Calculated properties

PBEsol predicts that neutral Ag_i in Sr5Ag3 (No. 69) (cell size N_atoms = 32) has a DOS within ~0.4 eV of E_F of 0.686 states/eV per atom.
WC gives the (010) surface of InGaAlP3 (Cc) (11.9 Å film) a calculated minimum direct band gap of 1.646 eV.
HSE06 predicts that neutral Va_Sb in Zr3Ni4Sb2As2 (No. 42) (cell size N_atoms = 33) has a calculated maximum bandgap in the neighbourhood of the Fermi energy of 0.244 eV and a calculated occupied-unoccupied gap of 0.000 eV.
PBEsol gives Pb2CdSe2Te (No. 71) a mean atomic volume of 27.8 Å³ per atom.